Computed values

* TaNb2N3 (space group Cm): PET-OMAD-S (machine-learned potential) formation energy -1.4 eV/atom
* Li4Ge2Se5S (space group P1): PBEsol (remark: doubtful: it includes the strain energy of another functional's geometry) formation energy -0.8 eV/atom
* GeSiN2O (space group Cc): MACE-MPA-0+D3(BJ) (machine-learned potential) formation energy -1.2 eV/atom
* PbGa2GeTe2 (space group C2/m), 2D slab, 1 layer thick: r²SCAN+D3(BJ) formation energy -0.1 eV/atom